{"formula": "ordered Ga₀.₂₅Al₀.₇₅Sb₀.₂₅As₀.₇₅", "sg": "P3m1, No. 156", "xc": "HLE17", "computed smallest direct gap [eV]": 0.331}
{"formula": "BaCdO2", "sg": "P3121", "xc": "DFT (r2SCAN)", "computed smallest direct gap [eV]": 2.086}